Computed values

When the gas-phase ligand exchange ScBr3 + AlI3 → ScBr2I + AlBrI2 is calculated with collision-limit rate theory on CCSD(T)//ωB97X-D3(BJ) (remark: not checked against measurements; no saddle was found, and the real rate may be far lower; the pair may be trapped as a complex), the log10 of the upper-bound bimolecular rate constant in cm³/(molecule·s) at 100 °C (high-pressure limit) is -9.9, the log10 of the upper-bound bimolecular rate constant in cm³/(molecule·s) at 200 °C (high-pressure limit) is -9.8, the log10 of the upper-bound bimolecular rate constant in cm³/(molecule·s) at 300 °C (high-pressure limit) is -9.8 and the log10 of the upper-bound bimolecular rate constant in cm³/(molecule·s) at 400 °C (high-pressure limit) is -9.7.